{"compound": "MgAg8Sn2", "space_group": "C2/m", "method": "BEEF-vdW", "remark": "doubtful: it includes the strain energy of another functional's geometry", "ΔHf [eV per atom]": 0.0}
{"compound": "Ti-W-Co compound Ti5WCo4", "space_group": "P4/mmm", "method": "r2SCAN meta-GGA", "ΔHf [eV per atom]": -0.2}